Simulation summary

When Sr2ZnN2 in I4/mmm is calculated with DFT (r2SCAN), the density is 4.70 g/cm³, the energy above competing phases is -142 meV/atom and the cohesive energy is 3.64 eV/atom.
We ran r²SCAN+U+rVV10 on orthorhombic FeOCl in Pmmn, No. 59 and found that its density is 3.62 g/cm³ and its energy above competing phases is 1 meV/atom. In the lab, it shows a density of 3.606 g/cm³ (single crystal, X-ray density).